DFT results

Calculations on the interface of β-Ga2O3 with β-AlGaO3, (001) orientation, at the in-plane lattice constant of β-Al1.25In0.25Ga0.5O3 with a dielectric-dependent hybrid+SOC yield an electron barrier from the first layer into the second of 0.942 eV, a calculated first layer's gap of 5.149 eV and a calculated second layer's gap of 6.187 eV.

Calculations on the interface of Ga0.5625Al0.4375As with GaP0.375As0.625, (110) orientation, at the in-plane lattice constant of GaAs with HSE06+SOC yield an electron barrier from the first layer into the second of -0.242 eV, a hole barrier from the first layer into the second of -0.131 eV, a calculated first layer's gap of 1.921 eV and a calculated second layer's gap of 1.548 eV.

Calculations on Al0.4375Ga0.5625N/GaN on GaN(10−10) with HSE06+SOC yield an electron barrier from the first layer into the second of -0.427 eV, a calculated first layer's gap of 3.911 eV and a calculated second layer's gap of 3.222 eV.

Calculations on the interface of Cd0.4375Hg0.5625S with MgTe0.0625Se0.9375, (001) orientation, at the in-plane lattice constant of InP with HSE06+SOC yield an electron barrier from the first layer into the second of 1.845 eV, a hole barrier from the first layer into the second of 0.295 eV, a calculated first layer's gap of 1.044 eV and a calculated second layer's gap of 3.183 eV.

Calculations on In0.9375Ga0.0625As0.5P0.5/InP on InP(001) with HSE06+SOC yield an electron barrier from the first layer into the second of 0.232 eV, a hole barrier from the first layer into the second of 0.298 eV, a calculated first layer's gap of 0.854 eV and a calculated second layer's gap of 1.384 eV.

With HSE06+SOC, we obtain for the interface of AlP0.1875As0.8125 with Al0.25Ga0.75As0.875P0.125, (001) orientation, at the in-plane lattice constant of GaAs an electron barrier from the first layer into the second of 0.227 eV, a hole barrier from the first layer into the second of -0.469 eV, a calculated first layer's gap of 1.959 eV and a calculated second layer's gap of 1.717 eV.

With a dielectric-dependent hybrid+SOC, we obtain for the interface of β-AlGaO3 with β-In0.25Al0.75GaO3, (001) orientation, at the in-plane lattice constant of β-In0.25Al0.75GaO3 an electron barrier from the first layer into the second of -0.482 eV, a calculated first layer's gap of 6.041 eV and a calculated second layer's gap of 5.496 eV.

With HSE06+SOC, we obtain for the interface of ZnSe0.9375S0.0625 with MgTe0.25S0.75, (001) orientation, at the in-plane lattice constant of GaAs an electron barrier from the first layer into the second of 0.485 eV, a hole barrier from the first layer into the second of 0.125 eV, a calculated first layer's gap of 2.340 eV and a calculated second layer's gap of 2.950 eV.

Calculations on the interface of In0.375Ga0.625As0.4375P0.5625 with In0.3125Al0.3125Ga0.375As, (001) orientation, at the in-plane lattice constant of InP with HSE06+SOC yield an electron barrier from the first layer into the second of 0.076 eV, a hole barrier from the first layer into the second of 0.026 eV, a calculated first layer's gap of 1.006 eV and a calculated second layer's gap of 1.107 eV.

Calculations on the interface of calcium hafnate with Ba0.5Sr0.5Hf0.25Sn0.75O3, (001) orientation, at the in-plane lattice constant of Ba0.5Sr0.5Hf0.25Sn0.75O3 with a dielectric-dependent hybrid+SOC (remark: this method failed a lab check: barrier for electrons) yield an electron barrier from the first layer into the second of -1.746 eV.

Calculations on the interface of Ga0.125In0.875As with GaAs0.5625P0.0625Sb0.375, (001) orientation, at the in-plane lattice constant of InP with HSE06+SOC yield an electron barrier from the first layer into the second of 0.535 eV, a hole barrier from the first layer into the second of -0.239 eV, a calculated first layer's gap of 0.369 eV and a calculated second layer's gap of 0.665 eV.

Calculations on the interface of In0.5625Ga0.4375As0.9375Sb0.0625 with AlSb0.5As0.5, (001) orientation, at the in-plane lattice constant of InP with HSE06+SOC yield an electron barrier from the first layer into the second of 0.920 eV, a hole barrier from the first layer into the second of 0.130 eV, a calculated first layer's gap of 0.516 eV and a calculated second layer's gap of 1.566 eV.

With a dielectric-dependent hybrid+SOC, we obtain for β-Al0.75In0.5Ga0.75O3/β-Al1.25In0.25Ga0.5O3 on β-Ga2O3(001) an electron barrier from the first layer into the second of 0.589 eV, a calculated first layer's gap of 4.990 eV and a calculated second layer's gap of 5.923 eV.

With HSE06+SOC, we obtain for In0.375Ga0.625As0.375P0.625/GaAs0.8125P0.0625Sb0.125 on GaAs(110) an electron barrier from the first layer into the second of -0.034 eV, a hole barrier from the first layer into the second of -0.417 eV, a calculated first layer's gap of 1.579 eV and a calculated second layer's gap of 1.129 eV.

With HSE06+SOC, we obtain for the interface of Zn0.1875Cd0.8125S0.0625Te0.9375 with MgTe0.8125Se0.1875, (001) orientation, at the in-plane lattice constant of MgTe0.8125Se0.1875 an electron barrier from the first layer into the second of 0.846 eV, a hole barrier from the first layer into the second of 0.765 eV, a calculated first layer's gap of 1.269 eV and a calculated second layer's gap of 2.880 eV.

Calculations on GaAs0.125P0.875/In0.375Al0.25Ga0.375P on GaAs(110) with HSE06+SOC yield an electron barrier from the first layer into the second of 0.158 eV, a hole barrier from the first layer into the second of 0.303 eV, a calculated first layer's gap of 1.721 eV and a calculated second layer's gap of 2.182 eV.

Calculations on Zn0.625Cd0.125Mg0.25S0.4375Se0.5625/Hg0.5Zn0.5S on GaAs(001) with HSE06+SOC yield an electron barrier from the first layer into the second of -1.034 eV, a hole barrier from the first layer into the second of -0.097 eV, a calculated first layer's gap of 2.708 eV and a calculated second layer's gap of 1.577 eV.

With HSE06+SOC, we obtain for the interface of aluminum arsenide with Ga0.5Al0.5As, (001) orientation, at the in-plane lattice constant of GaAs an electron barrier from the first layer into the second of 0.281 eV, a hole barrier from the first layer into the second of -0.297 eV, a calculated first layer's gap of 1.971 eV and a calculated second layer's gap of 1.956 eV.

With HSE06+SOC, we obtain for In0.375Al0.375Ga0.25P/In0.125Ga0.875P0.6875Sb0.3125 on GaAs(001) an electron barrier from the first layer into the second of 0.182 eV, a hole barrier from the first layer into the second of -0.861 eV, a calculated first layer's gap of 2.108 eV and a calculated second layer's gap of 1.429 eV.

Calculations on the interface of GaP0.5As0.5 with Al0.1875Ga0.8125As0.0625P0.9375, (001) orientation, at the in-plane lattice constant of GaP0.9375Sb0.0625 with HSE06+SOC yield an electron barrier from the first layer into the second of -0.155 eV, a hole barrier from the first layer into the second of 0.412 eV, a calculated first layer's gap of 1.901 eV and a calculated second layer's gap of 2.157 eV.

With HSE06+SOC, we obtain for the interface of Ga0.1875Al0.8125N with Ga0.6875Al0.3125N, (0001) orientation, at the in-plane lattice constant of AlN an electron barrier from the first layer into the second of -0.691 eV, a calculated first layer's gap of 5.180 eV and a calculated second layer's gap of 3.965 eV.

Calculations on the interface of InP0.75As0.25 with indium phosphide, (001) orientation, at the in-plane lattice constant of In0.8125Ga0.1875P with HSE06+SOC yield an electron barrier from the first layer into the second of 0.115 eV, a hole barrier from the first layer into the second of 0.182 eV, a calculated first layer's gap of 1.109 eV and a calculated second layer's gap of 1.406 eV.

Calculations on the interface of Ga0.6875Al0.3125Sb with InSb0.4375As0.5625, (001) orientation, at the in-plane lattice constant of AlSb with HSE06+SOC (remark: a layer has next to no gap) yield an electron barrier from the first layer into the second of -0.914 eV, a hole barrier from the first layer into the second of 0.073 eV, a calculated first layer's gap of 0.880 eV and a calculated second layer's gap of 0.038 eV.

Calculations on the interface of Ga0.6875In0.3125P with gallium phosphide, (001) orientation, at the in-plane lattice constant of GaP with HSE06+SOC yield an electron barrier from the first layer into the second of 0.080 eV, a hole barrier from the first layer into the second of 0.161 eV, a calculated first layer's gap of 1.977 eV and a calculated second layer's gap of 2.218 eV.

With HSE06+SOC, we obtain for the interface of GaP0.1875As0.8125 with Ga0.1875Al0.8125As, (001) orientation, at the in-plane lattice constant of GaAs an electron barrier from the first layer into the second of 0.091 eV, a hole barrier from the first layer into the second of 0.416 eV, a calculated first layer's gap of 1.459 eV and a calculated second layer's gap of 1.967 eV.

Calculations on Ba0.5Pb0.5Zr0.5Sn0.5O3/BaZrO3 on Ba0.5Pb0.5Zr0.5Sn0.5O3(001) with a dielectric-dependent hybrid+SOC (remark: this method failed a lab check: barrier for electrons) yield an electron barrier from the first layer into the second of 0.157 eV.

With a dielectric-dependent hybrid+SOC, we obtain for the interface of β-AlGaO3 with β-Ga1.75Al0.25O3, (−201) orientation, at the in-plane lattice constant of β-Ga1.75Al0.25O3 an electron barrier from the first layer into the second of -0.712 eV, a calculated first layer's gap of 6.143 eV and a calculated second layer's gap of 5.306 eV.

Calculations on the interface of GaP0.6875As0.3125 with Ga0.125In0.875P, (001) orientation, at the in-plane lattice constant of GaAs with HSE06+SOC yield an electron barrier from the first layer into the second of -0.300 eV, a hole barrier from the first layer into the second of 0.137 eV, a calculated first layer's gap of 1.656 eV and a calculated second layer's gap of 1.493 eV.

With HSE06+SOC, we obtain for the interface of Zn0.3125Cd0.5Mg0.1875Se with Zn0.125Mg0.875S0.125Se0.875, (001) orientation, at the in-plane lattice constant of InP an electron barrier from the first layer into the second of 0.732 eV, a hole barrier from the first layer into the second of 0.651 eV, a calculated first layer's gap of 1.951 eV and a calculated second layer's gap of 3.334 eV.

With HSE06+SOC, we obtain for the interface of Al0.375In0.625Sb with aluminum antimonide, (001) orientation, at the in-plane lattice constant of AlSb an electron barrier from the first layer into the second of 0.278 eV, a hole barrier from the first layer into the second of 0.440 eV, a calculated first layer's gap of 0.825 eV and a calculated second layer's gap of 1.543 eV.

With HSE06+SOC, we obtain for MgS/Hg0.1875Mg0.8125S on ZnSe(001) an electron barrier from the first layer into the second of -0.844 eV, a hole barrier from the first layer into the second of -0.502 eV, a calculated first layer's gap of 4.539 eV and a calculated second layer's gap of 3.194 eV.

Calculations on the interface of germanium with In0.1875Ga0.8125As0.0625P0.9375, (110) orientation, at the in-plane lattice constant of Ge with HSE06+SOC (remark: this method failed a lab check: barrier for electrons) yield an electron barrier from the first layer into the second of 0.225 eV.